Computed values

monoclinic Cu11Mg4O15 [Pm, No. 6] by r²SCAN => V/N 10.0 Å^3/atom
SrY4Rh5 [P4/mmm] by r²SCAN => ωp 4.34 eV, vF,rms 5.97 ×10⁵ m/s, product of electrical resistivity ρ and carrier mean free path λ 17.4 ×10⁻¹⁶ Ω m², smallest intraband plasma frequency 4.00 eV, maximum Drude plasma frequency 4.95 eV, ρ × λ (best axis) 14.4 ×10⁻¹⁶ Ω m²
monoclinic Mg5ZnCl12 [C2/m, No. 12] by r2SCAN + SOC => energy separation of the spin-split valence bands 0.00 meV, valence-band spin-splitting coefficient α 0.00 eV Å, magnitude of the conduction-band spin splitting 0.00 meV, conduction-band spin-splitting constant α 0.00 eV Å
CmRhIr [Imma] by r²SCAN => ⟨V_Bader⟩(Cm) 18.0 Å^3, mean Rh Bader volume 16.9 Å^3, mean Ir Bader volume 19.2 Å^3